Calculated properties

Formula  Space group  System  Method  Formation energy per atom [eV/atom]  lab value
CaMoO4  C2/m, #12  -  HSE06  -2.52  CaMoO4 (I41/a): formation enthalpy -1541.4 kJ/mol, or -2.6626 eV/atom (single crystal, 298 K)
Mg8BeZn7Si16As32  I-4, #82  -  r²SCANh  -0.35  -
NbZn3Ga3  R-3m, #166  -  r2SCAN  -0.20  -
V4AlGeC2  P-6m2, #187  -  r2SCAN  -0.56  -
Ti2CuSb3  P-4m2, #115  -  r2SCAN  -0.33  -
ScMo  P4/nmm, #129  -  PBEsol  0.00  -
MgHg2CdSe4  I-42m  -  r²SCAN+rVV10  -0.65  -
Y7Cu16MnO32  C2  -  r²SCAN+U  -1.82  -
AgMgInSe3  C2221  -  HSE06  -0.84  -
Y3ZrO6  P21/m  -  r2SCAN  -3.62  -
BiAs  R3m, #160  -  r²SCAN+rVV10  -0.05  -
half-Heusler GdPdBi  -  -  r2SCAN  -1.02  -
MoRu  Cmmm, #65  -  r2SCAN  0.01  -
Zn2SnO4  P4122  -  HSEsol  -1.67  -
Sc2N  P-3m1, #164  NM calculation  r²SCAN+rVV10  -1.43  -
Y3CuSiS7  P63, #173  -  HSEsol  -1.78  -
LaLuSe3  Cmcm, #63  -  r²SCAN+rVV10  -2.25  -
Re7B3  P63mc, #186  -  r2SCAN  -0.24  -
Cs2Ag2SnTe4  C222, #21  -  r²SCAN+rVV10  -0.59  -
Cs2AgAl3F12  R-3m, #166  -  r²SCAN+rVV10  -3.50  -
Zr4Zn2N  Fd-3m, #227  -  r2SCAN  -0.79  -
La2Pb5  Cmmm, #65  -  r²SCAN+rVV10  -0.62  -
TlSnPS4  Pna21, #33  -  HSEsol  -0.44  -
Mg2IrGe  P63/mmc, #194  -  r2SCAN  -0.53  -